Computed values

Compound, Symmetry, System, Method, Result
wurtzite AlN with Sr on 8.33% of the cation sites and Sn on 8.33% of the cation sites, -, "stress-free, one quasi-random Al40Sr4Sn4N48 cell", GGA-PBEsol, longitudinal acoustic velocity along c (open circuit) 8.95 km s⁻¹
Zr-Cd compound Zr2Cd, No. 139, r2SCAN structure, HSE, vF (Fermi-surface average) 5.52 ×10⁵ m/s